First-principles data

Calculations on Zn/Ge co-doped zinc-blende AlN (12.5% Zn and 12.5% Ge, as fractions of cation sites) (stress-free, one quasi-random Al36Zn6Ge6N48 cell) with HSE06 on r2SCAN+rVV10 geometries (remark: this method missed its lab check) yield a calculated bandgap energy (counting any defect levels) of 3.5 eV.
With LAK on r2SCAN geometries, we obtain for a hydroxyl's O at an O vacancy holding two H (charge +2) in amorphous indium gallium zinc oxide with an atomic ratio of In:Ga:Zn = 1:3:2 (remark: such values missed their lab check; a learned potential made the glass; some sites include a lasting rearrangement of the glass) an average absolute ¹⁷O quadrupole coupling constant C_Q for 8 sites of 6.37 MHz, a minimum absolute nuclear quadrupole coupling constant C_Q of oxygen-17 among 8 sites of 3.80 MHz, a greatest magnitude of C_Q = e²qQ/h for ¹⁷O among 8 sites of 7.60 MHz and a SD (1σ) of abs(C_Q) for ¹⁷O over 8 sites of 1.17 MHz.
Calculations on the band of the rock of CH3 bonded to N (mixed with the antisymmetric N-C stretch of CH3 bonded to N; the 4th highest in wavenumber of 4 such; one mode per cell) at the reacting site after the step O-H* + SiMe2(NMe2)2 → O-SiMe2(NMe2)* + HNMe2 on SiO$_{2}$(101) (α-cristobalite, 4.9 single silanols/nm²) (1.6 nm² cell) with DFT (PBEsol) (remark: not checked against measurements; the product may have lower forms) yield an infrared intensity per cell for polarization perpendicular to the surface of 1.3 km/mol.
Calculations on HCOOH adsorbed on bare Cu(100) (coverage 0.99 per nm², intact) with r2SCAN+rVV10 yield a distortion energy of the surface on adsorption of 0.04 eV, a ΔE$_{def}$ of the adsorbate of 0.07 eV, an interaction energy of the deformed adsorbate and surface of -0.81 eV, a change in nonlocal dispersion energy on adsorption of -0.21 eV, a ZPE change on adsorption of 0.01 eV and a highest harmonic ν̃ of the adsorbate of 3144 1/cm.
Calculations on an adlayer of atomic N on Al-terminated Ni2Al3(10-11) (1.21 nm² cell) with rev-vdW-DF2 yield a WF at 12.4 per nm² of 4.10 eV and a layer-averaged Bader charge of the adsorbates at a surface density of 12.4 nm⁻² of -2.25 e.
With HSE06 on r2SCAN geometries, we obtain for an O atom (bonded to 1 Ga and 2 Zn; 2.96 Å from the defect) at an O vacancy (charge +2; the missing O was bonded to 1 In, 1 Ga and 2 Zn; nearest metals Ga at 2.2 Å, Zn at 2.2 Å, Zn at 2.3 Å, In at 2.5 Å and Zn at 2.9 Å) in amorphous indium gallium zinc oxide with an atomic ratio of In:Ga:Zn = 1:3:6 (remark: such values missed their lab check; a learned potential made the glass) a ¹⁷O quadrupolar coupling constant C_Q of 5.52 MHz.
With HSE06 on r2SCAN geometries, we obtain for an O vacancy holding one H (charge 0; as H on metal; the missing O was bonded to 1 In, 1 Ga and 1 Zn; nearest metals Ga at 2.1 Å, Zn at 2.2 Å, In at 2.5 Å, Zn at 3.0 Å and Zn at 3.5 Å) in amorphous In-Ga-Zn oxide (In:Ga:Zn = 4:2:3) (remark: not checked against measurements; a learned potential made the glass; it may ionize in a larger cell; this form is never the stable one in HSE06) an In, Ga and H hyperfine-induced ESR width (SD of the full spectrum about its centre) of 116.2 mT, a residual In, Ga and H hyperfine-induced ESR width without the dominant nucleus (SD of the full spectrum about its centre) of 21.5 mT and a fractional spin participation ratio in a supercell of approximately 170 atoms of 0.025.
With r2SCAN meta-GGA, we obtain for an extra Li atom in amorphous GeSe (charge +1, mean over cells) (remark: a learned potential made the glass) a Bader charge of lithium (Li) at the saddle point of the diffusion hop of 0.91 e, a net spin moment at the transition state of migration of 0.0 μ_B, a Li nearest-neighbor distance at the top of the migration barrier of 2.55 Å and a host strain energy at the saddle point of the hop of 0.14 eV.
With r2SCAN meta-GGA, we obtain for Sn-doped orthorhombic Pbcn HfO$_{2}$ with 6.25% of cation sites doped (clamped to the polar phase's (001) plane at +2% biaxial strain, in its own lowest orientation, one quasi-random Hf30Sn2O64 cell) (remark: not checked against measurements) a shortest pseudocubic lattice parameter of 5.128 Å, a b$_{pc}$ (a$_{pc}$ ≤ b$_{pc}$ ≤ c$_{pc}$) of 5.360 Å and a long-axis lattice parameter of the pseudocubic cell of 5.538 Å.
With binary-encounter-Bethe (BEB) theory on Hartree-Fock orbitals with an ωB97M-V threshold, we obtain for gaseous NBr2 (name: nitrogen dibromide) (remark: this method missed its lab check) a maximum total electron-impact ionization cross section of 9.33 Å².
With harmonic transition-state theory on RPBE//rev-vdW-DF2, we obtain for the reaction Sc(Me-amd)Cp2* → Sc(CH3NC(CH3)NCH2)Cp2* + H* on Al/Sc-terminated Al3Sc(111) precovered with 15.3 Al per nm² (2.03 nm² cell, Me-amd: N,N'-dimethylacetamidinate) (remark: the surface itself rearranges; the layer rearranges into a higher form than its reference, and a lower one may exist; only an estimate, as no saddle converged; may be too fast, as any rise to the separated fragments isn't counted) a log10 of the reactive sticking coefficient at 300 °C of -21.3.
With HSE06 on r2SCAN+rVV10 geometries, we obtain for C-substituted α-PbO$_{2}$-type TiO$_{2}$ (1 C_Ti per 16 f.u.) (stress-free, space group P1) (remark: not checked against measurements; the α-PbO2-type cell's phonons weren't tested) a calculated bandgap energy of 4.2 eV.
With DD-r2SCAN, we obtain for a vacant oxygen site in wurtzite beryllium oxide (net spin 1 μB at charge -3 and 0 μB at charge -4, in a metastable form at charge -3) (remark: one charge is never the lowest (negative U); the same atoms are lower as another defect; an unsure charge correction; one vibration describes it poorly; such values missed their lab check) a Huang–Rhys factor in charge state -3, starting from the geometry of charge state -4 of 24, an effective phonon energy at charge -3, -3/-4 configuration coordinate of 76 meV, a Huang–Rhys factor in charge state -4, starting from the geometry of charge state -3 of 20 and an effective phonon energy at charge -4, -3/-4 configuration coordinate of 62 meV.
With r2SCAN+rVV10, we obtain for initially bare rutile SnO2(110), after replacing 2.3 O per nm² by S (1.29 nm² cell) (remark: from a provisional projection; sensitive to the slab's thickness) an initial mean ICOHP of intact Sn–O backbonds, surface Sn later bonded to 1 added S of -4.31 eV and a mean ICOHP of the intact Sn–O back bonds after modification, for surface Sn bonded to 1 added S of -4.30 eV.
With r2SCAN+rVV10//rev-vdW-DF2, we obtain for Mo((CH3)3CN)2(N(CH3)2)2 adsorbed on Mo(110) precovered with 9.1 CO per nm² (1.75 nm² cell) (remark: the same calculation in rev-vdW-DF2 missed its lab check on clean surfaces; it binds differently on the clean surface) a shift in adsorption energy vs. the clean surface (positive if weaker) of 3.83 eV.
Calculations on the reaction N-H* + WF6 → N-WF5* + HF (first ligand exchange) on GaN(10-10) passivated with one NH$_{2}$ group per top-layer Ga and one H atom per top-layer N (0.99 nm² cell) with r2SCAN+rVV10 (remark: other bonds change too) yield a product bond length r(W–N) for the newly formed bond of 1.77 Å.
With rev-vdW-DF2, we obtain for the reaction Rh(cod)(Cp)* → Rh(Cp)* + cod* on Rh(211) precovered with 11.2 H per nm² (1.78 nm² cell, cod: 1,5-cyclooctadiene) (remark: DFT didn't follow the whole path) a transition-state Rh–C bond length for the bond being broken of 3.09 Å, a magnitude of the imaginary frequency at the transition state in the rigid-slab approximation of 42 1/cm, a net QTAIM charge on the adsorbate in the transition state of -0.19 e and an E$_{ZPE}$(TS) − E$_{ZPE}$(IS) of -0.16 eV.
Calculations on gaseous Se(NH2)(NHtBu) (name: amido(tert-butylamido)selenium) with binary-encounter-Bethe (BEB) theory on Hartree-Fock orbitals with an ωB97M-V threshold (remark: not checked against measurements) yield an electron-impact ionisation rate coefficient for Maxwellian electrons at kT = 2 eV of 6.3e-16 m³/s, an electron-impact ionisation rate coefficient for Maxwellian electrons at kT = 3 eV of 4.4e-15 m³/s, an electron-impact ionisation rate coefficient for Maxwellian electrons at kT = 5 eV of 2.6e-14 m³/s and an electron-impact ionisation rate coefficient for Maxwellian electrons at kT = 10 eV of 1.3e-13 m³/s.
With r2SCAN+rVV10, we obtain for one Ne atom in glassy Sc$_{2}$O$_{3}$ (at one cell's bottleneck, in a ring of 3 Sc and 3 O atoms, centred 1.8 Å from the nearest atom of the undisturbed glass, closest contact Ne to O 2.15 Å) (remark: a learned potential made the glass) a distance covered in the barrier-crossing hop of 3.6 Å, a net displacement of the most displaced host atom in the barrier-crossing event of 0.3 Å, a single-jump E$_{a}$ from the less stable side (coarser settings) of 1.45 eV and an activation energy for that single hop out of the deeper well (coarser computational settings) of 1.66 eV.
With r2SCAN-D4/SMD//B3LYP-D4 with no outer waters, we obtain for the aqueous conversion of [Pb(C3H2O4)(OH)(H2O)2]⁻ (distorted seesaw, singlet, ligand bound by 1 carboxyl O) to [Pb(C3H2O4)(OH)]⁻ (trigonal pyramidal, singlet, ligand bound by 2 carboxyl O) (balanced by liquid water; ligand, in any protonation state: malonate) (remark: not checked against measurements) a standard free energy change ΔG° at 25 °C of -21.2 kJ mol⁻¹.
Calculations on a Zn atom (bonded to 4 O; 2.39 Å from the defect) at interstitial H (charge +1; as a hydroxyl; nearest metals Zn at 2.4 Å, Ga at 2.6 Å, In at 2.7 Å, Ga at 2.9 Å and Ga at 3.3 Å) in amorphous indium gallium zinc oxide with an atomic ratio of In:Ga:Zn = 1:4:1 with HSE06 on r2SCAN geometries (remark: such values missed their lab check; a learned potential made the glass) yield a ⁶⁷Zn C_Q of 18.6 MHz.
Calculations on a C atom (in C2H6NZr; bonded to 3 H and N; one of 2 alike) of the adsorbed product of the step O-H* + (O)2Zr(NMe2)2* → (O)3Zr(NMe2)* + HNMe2 (earlier: Zr(NMe2)4 binds at O-H and loses NMe2 as HNMe2, then the grafted group loses NMe2 as HNMe2 to another O-H) on hydroxylated (-111) surface of monoclinic ZrO$_{2}$ with 4.5 bridging OH groups per nm² (coverage 0.75 per nm²) with HSE06 ΔSCF on r2SCAN+rVV10 geometries (remark: its lab check passed, but had no case like this; the product may have lower forms) yield an E$_{B}$(C 1s) (adsorbate-free surface E$_{vac}$ = 0, calibrated to one experimental line) of 290.05 eV.
With r2SCAN+rVV10//rev-vdW-DF2, we obtain for the reaction CH2C* → CHC* + H* on Si/Ti-terminated Ti5Si3(0001) (remark: not checked against measurements; run without spin, with rev-vdW-DF2's change with spin added; the program warned about an electronic state; an adsorbed atom has sunk below the surface) a reaction energy relative to isolated adsorbed species, without coadsorbate interactions of -1.70 eV.
Calculations on a free-standing 0.64 nm diameter [10-10] nanowire of Pd2Al3 in P-3m1 (15 atoms per repeat, as Al9Pd6) with r2SCAN meta-GGA yield a fractional coordination loss 1 − ⟨Z⟩/Z$_{bulk}$ of the ideal cut (neighbors within 3.08 Å) of 35 % and a fraction of atoms with CN < CN_bulk in the ideal bulk-truncated structure of 93 %.